Computed values

an N vacancy near the interface of Si3N4 on the polar faces of Al0.25Ga0.75N (3.9 Å into the Al0.25Ga0.75N from interface 1, the metal face, (0001), of Al0.25Ga0.75N against Si3N4) was studied in HISS (remark: one site in one model; the same calculation in HSE06 missed its lab check), where its transition level above valence band of Al0.25Ga0.75N (+3/+1) equals 1.06 eV, its transition level above valence band of Al0.25Ga0.75N (+1/0) equals 3.55 eV and its transition level above valence band of Al0.25Ga0.75N (0/-1) equals 3.84 eV.